First-principles data

With r²SCAN, we obtain for a (0 0 1)-oriented W4Mo3 surface in #139 (11.0-Å-thick slab) a mean distance to the nearest neighbour of 2.673 Å, a distance between the film's outermost nuclei of 9.125 Å and a shortest distance between two atoms of 2.630 Å. With LDA, we obtain for Bi incorporated on the Ge sublattice (site 1 of 2) in SnGe2Sb2Te6 in #8 (site fraction 1/6) (remark: doubtful) a density of states within about 0.4 eV of the Fermi level of 0.257 states/eV per atom. With r2SCAN+rVV10, we obtain for a (11-20)-oriented Co3Ge2 surface in #187 (7.8-Å-thick slab) a net moment of 0.7 μB/atom. Calculations on a neutral native Zn interstitial in ordered Cd0.5Zn0.5O in #8 ((10-10) biaxial strain ε = +3% (indexed on the ordered crystal's axes), 36 atoms per cell, elemental reference states) with r²SCAN yield a defect formation energy of 0.6 eV. With PBEsol, we obtain for ordered Sc0.25In0.25Al0.5N in #82 a lattice constant a of 4.685 Å and a lattice constant c of 9.072 Å. With PBE, we obtain for the (010) surface of ottemannite Sn2S3 in Pnma (5.7 Å film) an electron affinity of 4.1 eV. When Sn2S3 (Pnma) is measured, the electron affinity is 3.56 eV (single crystal, 300 K, XPS and IPES). With PBE, we obtain for a (0 0 1)-oriented pyrite-type PtSb2 surface (6.5-Å-thick slab) an ionization energy of 4.6 eV. With LAK, we obtain for cubic Laves phase YIr2 a density of states within about 0.4 eV of the Fermi level of 0.746 states/eV per atom. With PBE0@PBE, we obtain for a two-dimensional crystal of PbSe a calculated band gap of 2.4 eV. With PBEsol, we obtain for a two-dimensional crystal of PtSSe (remark: doubtful) an ionization energy of 6.3 eV. Calculations on the (010) surface of GaAlAs2 in Cm (8.0 Å film) with PBEsol yield a surface energy of 0.7 J/m2. Calculations on a (1 0 0)-oriented ordered Ba0.5Sr0.5F2 surface in #31 (4.0-Å-thick slab) with HSE06@PBE yield a calculated smallest direct gap of 8.380 eV.